First-principles data

According to DFT (r2SCAN), C_i at the asymmetric Σ27 GB of fcc Cu, (1 -4 1)/(-11 -4 5), θ = 35.4° (position 10 in the MLIP stability order of 65 sites (most stable = 1), coverage of 1.23 solute atoms per nm²) has a shortest carbon-copper distance of 1.90 Å, a Q<sub>Bader</sub> of solute C of -1.00 e and a Voronoi volume of the C solute of 8.0 Å3.